AgIn [No. 11] by DFT (r2SCAN) → formation energy -0.02 eV/atom
CuO₈Pb₂Pu [No. 12] by r2SCAN+U → formation energy -1.54 eV/atom
AgMnPd₃ [No. 11] by DFT (r2SCAN) → formation energy -0.26 eV/atom
Au₄Ca₃Sb₂ [No. 12] by DFT (r2SCAN) → formation energy -0.85 eV/atom
Al₂GaMgPd₄ [No. 166] by DFT (r2SCAN) → formation energy -0.79 eV/atom
LiS₄SbSn [No. 74] by DFT (r2SCAN) → formation energy -0.62 eV/atom
BaBiO3 [Imma] by DFT (r2SCAN) → formation energy -1.98 eV/atom
DyK₃Pm₂Te₆ [No. 12] by r2SCAN+rVV10 → formation energy -1.67 eV/atom
Cs3NdSb2O6 [P-3m1] by DFT (r2SCAN) → formation energy -2.10 eV/atom
AsBaFRu [No. 129] by DFT (r2SCAN) → formation energy -2.09 eV/atom
AgCsCu₂Se₂ [No. 12] by r2SCAN+rVV10 → formation energy -0.48 eV/atom
Br₆CuI₂Rb [No. 2] by r2SCAN+rVV10 → formation energy -0.50 eV/atom
F₅RaYb [No. 15] by DFT (r2SCAN) → formation energy -4.14 eV/atom
Ca3Mn2O7 [Cmcm] by r2SCAN+U → formation energy -2.68 eV/atom
Ca4TcN5 [I4] by DFT (r2SCAN) → formation energy -0.92 eV/atom
F₇K₂Re [No. 15] by DFT (r2SCAN) → formation energy -2.74 eV/atom
La₁₀N₃Sn₄ [No. 139] by DFT (r2SCAN) → formation energy -1.12 eV/atom
Mn₃O₁₂Si₃V₂ [No. 2] by r2SCAN+U → formation energy -2.66 eV/atom
CsFeCl3·2H2O [Pcca] by r2SCAN+U → formation energy -1.38 eV/atom
C2H14Mn2N2O10P2 [P1] by r2SCAN+U+rVV10 → formation energy -1.25 eV/atom
C₁₂H₁₂Cl₄N₂O₂U [No. 2] by r2SCAN+rVV10 → formation energy -0.54 eV/atom
SiZr₅ [No. 65] by DFT (r2SCAN) → formation energy -0.22 eV/atom
Pd₆Si₄Zr [No. 187] by DFT (r2SCAN) → formation energy -0.72 eV/atom
Ag₃Cl₂F₆Pu [No. 2] by DFT (r2SCAN) → formation energy -2.11 eV/atom